DFT results

Ba2V2O5 [P4/mmm], Ti substituting for V, 1 in 8
functional: r²SCAN
lattice constant a: 3.950 Å
unit cell dimension c: 8.121 Å
⟨d$_{NN}$⟩ (dopant site, 5-fold coordination): 1.928 Å
ΔV/V (per-atom volumes): 3.251 %

tetragonal Ga$_2$Co$_3$V [P4/mmm, No. 123], (110) surface, 7.6 Å slab
functional: AM05
WF: 4.40 eV

MnP-type PtGe [Pnma, No. 62], (110) surface, 7.8 Å slab
functional: r²SCAN
WF: 4.81 eV

rhombohedral Bi$_2$Se$_2$Te [R3m, No. 160]
functional: HSE06+D3
lattice constant a: 4.210 Å
unit cell dimension c: 30.03 Å
mass density: 7.603 g/cm³
avg. NN distance r$_{NN}$: 2.960 Å
mean layer spacing: 10.01 Å
experiment: Bi2Se2Te (skippenite, R-3m): density = 7.94 g/cm³ (calculated from X-ray cell)

rhombohedral Pb$_2$CGe [R3m, No. 160], (11$\bar{2}$0) surface, 4.0 Å slab
functional: r²SCAN
electron affinity (EA): 3.97 eV

2H-NbS$_2$ [P6$_3$/mmc, No. 194], Cl incorporated on the S sublattice, 1 of 16 replaced
functional: PBEsol+DMFT
maximum dynamically screened moment of a d shell in the paramagnetic state: 0.213 μ_B
largest instantaneous d-electron local moment: 1.694 μ_B

rhombohedral Ga$_2$InBAs$_4$ [R3m, No. 160], (11$\bar{2}$0) surface, 9.8 Å slab
functional: PBEsol
surface energy γ: 0.39 J m-2

trigonal Hf$_3$S$_3$Se$_2$Te [P3m1, No. 156], neutral S-on-Te antisite defect, 36 atoms/cell
functional: LDA
density of electronic states g(E) within roughly 0.4 eV on either side of the Fermi level: 0.156 states/eV per atom

tetragonal PbHgTe$_2$ [P4/mmm, No. 123]
functional: PBEsol
remark: doubtful
density of electronic states g(E) within roughly 0.4 eV on either side of the Fermi level: 0.462 states/eV per atom

monoclinic Mo$_2$KO$_2$Cl$_7$ [C2/c, No. 15], F incorporated on the Cl sublattice (site 4 of 4), 1 of 14 replaced
functional: r²SCAN
substitution energy E$_{sub}$: -1.81 eV

monoclinic CoMo$_5$Nb$_6$ [C2/m, No. 12], neutral Mo vacancy (site 2 of 3), 24-atom cell, μ$_i$ = μ$_i$(pure element)
functional: HSE06
remark: doubtful: it includes the strain energy of another functional's geometry
E$_{form}$: 3.37 eV

A15 AuNb$_3$, La incorporated on the Nb sublattice, 8.33% La doping
functional: PBEsol
density of electronic states g(E) within roughly 0.4 eV on either side of the Fermi level: 1.024 states/eV per atom

rhombohedral BiMgO$_3$ [R3, No. 146], Ca incorporated on the Mg sublattice (site 1 of 2), 1 of 8 replaced
functional: r2SCAN+D3(BJ)-ATM
calculated maximum gap around the Fermi energy: 1.387 eV
calculated E$_{gap}$ (HOMO-LUMO): 1.387 eV

hexagonal PtTi$_3$C$_2$ [P6$_3$/mmc, No. 194]
functional: r²SCAN
lattice constant a: 3.043 Å
unit cell dimension c: 18.16 Å

PtNi3Si5 [P3m1], Co substituting for Ni (next to 1 Pt and 7 Si), 1 in 12
functional: r²SCAN
substitution energy E$_{sub}$: 0.02 eV

rhombohedral GaCu$_2$AgSc$_4$ [R$\bar{3}$m, No. 166], (10$\bar{1}$0) surface, 6.7 Å slab
functional: r2SCAN+D3(BJ)
WF: 3.36 eV